DFT results

scalar-relativistic r²SCAN run on isolated neutral K–Te diatomic system, lowest electronic state found, positive when Te carries the partial positive charge finished: dipole moment (2 Å apart) = -6.20 D, dipole moment (2.2 Å apart) = -7.16 D, dipole moment (2.4 Å apart) = -7.90 D, dipole moment (2.6 Å apart) = -8.69 D
PBE0-D3(BJ) run on gaseous InH3(py), py: pyridine finished: dipole moment = 6.32 D, HOMO energy = -7.07 eV, calculated HOMO-LUMO gap = 5.20 eV, zero-point energy = 285.3 kJ/mol, standard entropy at 298 K = 370 J/(mol K), harmonic wavenumber of the strongest infrared band = 1755 cm-1
PBE0-D3(BJ) run on gaseous YCp2(OEt) finished: dipole moment = 0.02 D, HOMO energy = -6.20 eV, calculated HOMO-LUMO gap = 5.00 eV, zero-point energy = 621.8 kJ/mol, standard entropy at 298 K = 523 J/(mol K), harmonic wavenumber of the strongest infrared band = 1210 cm-1
scalar-relativistic r²SCAN run on an isolated pair of neutral Tc and W atoms, lowest electronic state found, positive if the W end is positive finished: dipole moment (0.8 Å apart) = -0.29 D, dipole moment (0.9 Å apart) = -0.30 D, dipole moment (1 Å apart) = -0.32 D, dipole moment (1.1 Å apart) = -0.42 D, dipole moment (1.2 Å apart) = -0.65 D, dipole moment (1.3 Å apart) = -0.66 D
scalar-relativistic r²SCAN run on an isolated pair of neutral Mg and Rh atoms, lowest electronic state found, positive if the Rh end is positive finished: dipole moment (0.5 Å apart) = 2.09 D, dipole moment (0.6 Å apart) = 2.34 D, dipole moment (0.7 Å apart) = 1.06 D, dipole moment (0.8 Å apart) = 0.02 D, dipole moment (0.9 Å apart) = 0.91 D, dipole moment (1 Å apart) = 2.15 D
ωB97M-V without VV10//ωB97X-D3(BJ) run on gaseous HfF4(CO), name: carbonyltetrafluorohafnium finished: dipole moment = 2.49 D
PBE0-D3(BJ) run on gaseous [GaH2(OtBu)]2 finished: dipole moment = 0.03 D, HOMO energy = -7.26 eV, calculated HOMO-LUMO gap = 6.96 eV, zero-point energy = 739.8 kJ/mol, standard entropy at 298 K = 548 J/(mol K), harmonic wavenumber of the strongest infrared band = 700 cm-1
scalar-relativistic r²SCAN run on isolated neutral B–Ar diatomic system, lowest electronic state found, positive when Ar carries the partial positive charge finished: dipole moment (2.2 Å apart) = 2.07 D, dipole moment (2.4 Å apart) = 1.43 D, dipole moment (2.6 Å apart) = 0.95 D, dipole moment (2.8 Å apart) = 0.62 D, dipole moment (3 Å apart) = 0.40 D
ωB97M-V without VV10//ωB97X-D3(BJ) run on gaseous InH3(CO), name: carbonyltrihydridoindium finished: dipole moment = 1.57 D
scalar-relativistic r²SCAN run on isolated neutral Mg–Au diatomic system, lowest electronic state found, positive when Au carries the partial positive charge finished: dipole moment (2 Å apart) = -1.08 D, dipole moment (2.2 Å apart) = -1.52 D
scalar-relativistic r²SCAN run on isolated neutral K–Os diatomic system, lowest electronic state found, positive when Os carries the partial positive charge finished: dipole moment (1.3 Å apart) = 0.27 D, dipole moment (1.4 Å apart) = -0.19 D, dipole moment (1.5 Å apart) = -0.89 D, dipole moment (1.6 Å apart) = -1.62 D, dipole moment (1.8 Å apart) = -3.12 D, dipole moment (2 Å apart) = -5.77 D
ωB97X-D3(BJ) run on gaseous PtH2(CH2CHCH2)2 finished: dipole moment = 2.31 D
PBE0-D3(BJ) run on gaseous SiCl4(C2H4) finished: dipole moment = 0.20 D, HOMO energy = -7.91 eV, calculated HOMO-LUMO gap = 7.07 eV, zero-point energy = 155.3 kJ/mol, standard entropy at 298 K = 454 J/(mol K), harmonic wavenumber of the strongest infrared band = 617 cm-1
ωB97M-V without VV10//ωB97X-D3(BJ) run on gaseous SiH(NHtBu)2, name: bis(tert-butylamido)hydridosilicon finished: dipole moment = 1.00 D
ωB97M-V without VV10//ωB97X-D3(BJ) run on gaseous GeH2(CF3), name: dihydrido(trifluoromethyl)germanium finished: dipole moment = 2.25 D
rev-vdW-DF2 run on gaseous Sn2Cl4, the dimer of SnCl2, from the crystal with space group Pnma, 4 formula units per primitive cell finished: dipole moment = 2.33 D, lowest harmonic wavenumber = 39 cm-1
ωB97M-V without VV10//ωB97X-D3(BJ) run on gaseous NH2Br, name: bromoamine finished: dipole moment = 1.73 D, mean static electronic polarizability = 5.05 Å³
ωB97M-V without VV10//ωB97X-D3(BJ) run on gaseous tBuCHO, name: 2,2-dimethylpropanal finished: dipole moment = 2.82 D, mean static electronic polarizability = 9.87 Å³
rev-vdW-DF2 run on gaseous CuC5F3H4N2, the monomer of Cu3(C5H4F3N2)3 (C5H4F3N2 has SMILES Cc1cc(C(F)(F)F)n[n-]1), from the crystal with space group Cc, 2 formula units per primitive cell finished: dipole moment = 7.84 D
scalar-relativistic r²SCAN run on isolated neutral Rb–Lu diatomic system, lowest electronic state found, positive when Lu carries the partial positive charge finished: dipole moment (0.35 Å apart) = -1.47 D, dipole moment (0.4 Å apart) = 1.04 D, dipole moment (0.45 Å apart) = 1.67 D, dipole moment (0.5 Å apart) = 0.20 D, dipole moment (0.6 Å apart) = -3.69 D, dipole moment (0.7 Å apart) = -3.96 D
scalar-relativistic r²SCAN run on isolated neutral Be–Hg diatomic system, lowest electronic state found, positive when Hg carries the partial positive charge finished: dipole moment (0.15 Å apart) = -0.36 D, dipole moment (0.2 Å apart) = -0.51 D, dipole moment (0.25 Å apart) = -0.78 D, dipole moment (0.3 Å apart) = -1.08 D, dipole moment (0.35 Å apart) = -1.17 D, dipole moment (0.4 Å apart) = -1.08 D
ωB97X-D3(BJ) run on gaseous Al(CH3CH(CH3)O)(N(SiH3)2)(CH3) finished: dipole moment = 2.35 D
PBE0-D3(BJ) run on gaseous Ni(CO)4 finished: dipole moment = 0.00 D, HOMO energy = -7.74 eV, calculated HOMO-LUMO gap = 6.72 eV, zero-point energy = 84.7 kJ/mol, standard entropy at 298 K = 394 J/(mol K), harmonic wavenumber of the strongest infrared band = 2148 cm-1
scalar-relativistic r²SCAN run on isolated neutral W–Pt diatomic system, lowest electronic state found, positive when Pt carries the partial positive charge finished: dipole moment (1 Å apart) = -3.12 D, dipole moment (1.1 Å apart) = -1.03 D, dipole moment (1.2 Å apart) = -1.19 D, dipole moment (1.3 Å apart) = -1.35 D, dipole moment (1.4 Å apart) = -1.62 D, dipole moment (1.5 Å apart) = 0.92 D